Calculated properties

Compound & Symmetry & Case & Functional & Remark & Result \\
\hline
RuIr5Ga4 & P4/mmm & (101) surface, 11.2 Å film & DFT-HSE06 & - & N(E) within ~0.2 eV of E$_{F}$ 0.414 states/eV per atom \\
Ba8Pt3Pd2 & C2/m & (110) surface, 15.3 Å film & r²SCAN+rVV10+SOC & - & N(E) within ~0.2 eV of E$_{F}$ 0.527 states/eV per atom \\
Ni$_{4}$Al(001) & I4/m, tetragonal & 5.3 Å thin film & HISS & doubtful: it includes the strain energy of another functional's geometry & surface energy σ 2.3 J m-2 \\
GaAl$_{5}$P$_{4}$As$_{2}$ & Cm, monoclinic & Sb replacing P (site 4 of 4), 1 out of 12 & DFT (LDA) & - & calculated largest energy gap near the Fermi level 1.265 eV; calculated energy gap between occupied and unoccupied states 1.265 eV \\
Zr$_{3}$MoSi$_{2}$ & Pmc2$_{1}$, orthorhombic & neutral vacant Si site (9-fold site), 24-atom supercell, elemental reference states & DFT-r2SCAN & - & E$_{form}$ 3.3 eV \\
CrPd$_{3}$Au & C2/c, monoclinic & - & DFT-r2SCAN & not the ground state & net magnetic moment μ 0.8 μB per atom \\
CuZnP$_{2}$O$_{7}$ & C2/c, monoclinic & - & DFT-HSE06 & - & mean atomic volume 11 Å3/atom \\
CaAg$_{2}$TeSe$_{4}$(110) & Imma, orthorhombic & 8.5 Å thin film & r²SCAN+rVV10 & doubtful: it includes the strain energy of another functional's geometry & surface energy σ 0.4 J m-2 \\
Cu2GeSe3 & Cmc21 & (110) surface, 11.7 Å film & LDA+U & doubtful: it includes the strain energy of another functional's geometry & surface energy σ 0.5 J m-2 \\
SrMgLaIn & F$\bar{4}$3m, cubic & - & r²SCAN+rVV10 & - & N(E) within ~0.2 eV of E$_{F}$ 0.628 states/eV per atom; mean carrier speed at the Fermi energy 3.522 10⁵ m/s \\
PH4I & P4/nmm & sheet, 1 layer & HSE06+D3 & - & energy of cleavage 0.4 J m-2 \\
Zr$_{2}$RuGe$_{2}$(100) & P4/mbm, tetragonal & 6.4 Å thin film & DFT-r2SCAN & - & average distance from each atom to its closest neighbor 2.635 Å; slab thickness d between the centres of the outermost atoms 5.565 Å; minimum interatomic distance 2.504 Å \\